{"compound": "monoclinic TlKMg2Cs2Te4", "space_group": "Cm, #8", "system": "+1.5% shear deformation between [100] and [010]", "method": "HSE", "calculated lowest direct bandgap [eV]": 2.546, "hole eff. mass (directional harmonic avg.) [mₑ]": 0.742, "E_strain [meV per atom]": 0.343, "shear stress [GPa]": 0.173}
{"compound": "monoclinic TaNaI6", "space_group": "C2/m, #12", "system": "under biaxial strain of -2% in the (010) plane", "method": "r2SCANh", "calculated lowest direct bandgap [eV]": 1.833}
{"compound": "monoclinic C26H10F4S4", "space_group": "P21/c, #14", "system": "P = 1 GPa", "method": "HSE06+D3(BJ)", "calculated lowest direct bandgap [eV]": 2.789, "hole eff. mass (directional harmonic avg.) [mₑ]": 4.580}
{"compound": "orthorhombic gallium vanadate", "space_group": "Cmmm, #65", "method": "DD-RSH-CAM", "calculated lowest direct bandgap [eV]": 2.446}
{"compound": "ZnGa2S4", "space_group": "Fd-3m", "method": "GW (G₀W₀@PBEsol)", "calculated lowest direct bandgap [eV]": 2.464}
{"compound": "Al5PSb4", "space_group": "R3m", "method": "HSE12", "calculated lowest direct bandgap [eV]": 1.168}
{"compound": "NaAu3ZrSe2S2", "space_group": "Cmm2", "system": "on the lattice of NaAg3ZrSe2S2", "method": "HSE", "calculated lowest direct bandgap [eV]": 1.248, "median photon energy of the optical transitions [eV]": 5.039}
{"compound": "SnTaO3", "space_group": "C2", "system": "-0.8% biaxial strain in the (100) plane", "method": "HSE", "calculated lowest direct bandgap [eV]": 0.368}